{"formula": "bare AlN(10-10)", "case": "surface Al atom (bonded to 3 N, and to As of the adsorbate; level with the adsorbate-free surface's top heavy atom; one of 2 alike) beside reacted AsH3 (split into AsH2 (on Al) and H (on N)), coverage 1.08 per nm²", "xc": "HSE06 ΔSCF on r2SCAN+rVV10 geometries", "remark": "its lab check passed, but had no case like this; its calibration, in a metal, may not carry over; other products may be lower", "BE(Al 2p3/2) relative to E_vac of the surface prior to adsorption (single-line experimental calibration) [eV]": 77.66}